Simulation summary

[PET-OMat-S (machine-learned potential)] In2CuPd3 in P4/mmm, No. 123: bulk elastic modulus = 124 GPa
[hybrid DFT (HSE06)] Ga4Y3La in P4/mmm, No. 123, Al replacing Ga, 1 of 16 replaced: ΔE_sub = 0.40 eV
[hybrid DFT (HSE06)] Zn5Ag2Ru in Fmmm, No. 69, neutral Ru monovacancy, 32-atom supercell: DOS near E_F (about ±0.4 eV) = 0.267 states/eV per atom
[DFT (r2SCAN)] Al4InPSb4 in I-4, No. 82, (100) surface plane, 9.6 Å slab: ionisation energy = 5.08 eV
[r2SCAN+D3(BJ)-ATM] CuC4N2H4Cl2, Hg substituting for Cu in a sheet, 1 in 4: net spin magnetic moment per cell = 3 Bohr magnetons, largest single-site spin moment (m_max) = 0.621 Bohr magnetons
[SevenNet-0 (machine-learned potential)] Rb4OBr2 in I4/mmm, (100) surface, 10.8 Å film: surface energy per unit area = 0.12 J m-2
[DFT (r2SCAN)] Be2Si2P3As in C2, Ge substituting for Si, 1 in 16 (remark: doubtful: the cell isn't fully relaxed): computed max. energy gap near E_F = 1.286 eV, computed energy of the lowest unoccupied state relative to the highest occupied state = 1.286 eV
[r2SCAN+rVV10] Hf3Te2 in I4/mmm, No. 139, Cd replacing Hf (10-fold site), 1 of 15 replaced: DOS near E_F (about ±0.4 eV) = 0.487 states/eV per atom